DFT results

HfSiO4 (I41/amd), N on O's site by DD-RSH-CAM -> nearest-neighbor N-O distance (charge state +5) 1.16 Å, nitrogen displacement from the lattice site in the +5 charge state 1.70 Å, nearest-neighbor N-O distance (charge state +4) 1.13 Å, nitrogen displacement from the lattice site in the +4 charge state 1.31 Å, nearest-neighbor N-Si distance (charge state 0) 1.71 Å, nitrogen displacement from the lattice site in the 0 charge state 0.01 Å
B-Ta$_{2}$O$_{5}$ (C2/c), N$_{i}$ defect by HSE06 (remark: this charge state isn't settled) -> nearest-neighbor N-O distance (charge state +5) 1.23 Å